Computed values

r2SCAN+rVV10 with HSE06 band edges run on stibnite Sb2S3 (Pnma), interstitial Pd (remark: a lower state may be missing; such peaks were too low in GaN) finished: peak photon energy emitted if hole capture by the -2 charge state is radiative = 0.70 eV
r2SCAN with HSE06 band edges run on ordered Mg0.5Zn0.5O (Pmc21, No. 26), point defect Fe_{Mg}, ordered phase of the alloy (remark: such peaks were too low in GaN; this method missed its lab check on levels) finished: peak photon energy emitted if hole capture by the 0 charge state is radiative = 2.39 eV
r2SCAN+rVV10 with HSE06 band edges run on orthorhombic Sb2Se3 (Pnma, No. 62), point defect Ag_{Sb}, Wyckoff 4c, CN = 6 (Se), d_avg = 2.95 Å (remark: a lower state may be missing; a charge may not be stable; such peaks were too low in GaN) finished: PL peak position for radiative electron capture by the -1 charge state = 0.73 eV
r2SCAN with HSE06 band edges + a polaron self-interaction correction run on GaAl3P4 (P-43m), K on Al's site, an ordered alloy (remark: a charge may not be stable; such peaks were too low in GaN) finished: PL peak position for radiative electron capture by the -1 charge state = 0.48 eV
r2SCAN+rVV10 with HSE06 band edges run on ordered Mg0.75Cd0.25Te (P-43m, No. 215), point defect As_{Mg}, ordered phase of the alloy (remark: such peaks were too low in GaN) finished: peak photon energy emitted if hole capture by the 0 charge state is radiative = 0.82 eV
r2SCAN+rVV10 with HSE06 band edges run on rhombohedral MoS2, point defect K_{Mo} (remark: such peaks were too low in GaN) finished: peak photon energy emitted if hole capture by the -2 charge state is radiative = 0.79 eV
r2SCAN+rVV10 with HSE06 band edges run on ordered AlSb0.5As0.5 (P-4m2, No. 115), point defect Fe_{i}, ordered phase of the alloy (remark: a lower state may be missing; such peaks were too low in GaN) finished: peak photon energy emitted if hole capture by the 0 charge state is radiative = 0.95 eV
r2SCAN with HSE06 band edges run on Dy2O3 (Ia-3, No. 206), point defect Fe_{i} (remark: a lower state may be missing; such peaks were too low in GaN) finished: peak photon energy emitted if hole capture by the +1 charge state is radiative = 1.93 eV
r2SCAN+rVV10 with HSE06 band edges run on MgZnSe2 (P-4m2), Ge on Mg's site, an ordered alloy (remark: such peaks were too low in GaN) finished: peak photon energy emitted if hole capture by the 0 charge state is radiative = 1.18 eV
r2SCAN with HSE06 band edges run on rutile GeO2 (P42/mnm, No. 136), point defect Pd_{Ge} (remark: such peaks were too low in GaN) finished: peak photon energy emitted if hole capture by the -1 charge state is radiative = 2.36 eV
r2SCAN with HSE06 band edges run on MgZn7Se8 (F-43m), Pd on Zn's site, an ordered alloy, on the 4b site with 4 Se neighbours at a mean 2.47 Å (remark: such peaks were too low in GaN) finished: peak photon energy emitted if hole capture by the -1 charge state is radiative = 1.27 eV